{"compound": "ZnO", "system": "Ir-for-Zn substitution, S = 3/2 center, net charge 0, symmetry ~C3v", "method": "DD-PBE0 on HSE06 geometries", "total net spin on iridium atoms [electrons]": 2.28, "total net spin on oxygen atoms [electrons]": 0.64, "total net spin on zinc atoms [electrons]": 0.08}
{"compound": "Si₀.₅Ge₀.₅(100)-(2×1), one H per dimer atom, with 3.3 HCl nm⁻² adsorbed", "system": "removal of one surface atom as GeH2(g), surface unit cell of 1.23 nm²", "method": "r2SCAN+rVV10", "remark": "not checked against measurements; a rebuilt layer, which a real surface needn't reach; an upper bound; one random arrangement of the alloy", "ΔE_removal at the most favorable site found, with any ligands drawn from the surface [eV]": 3.07}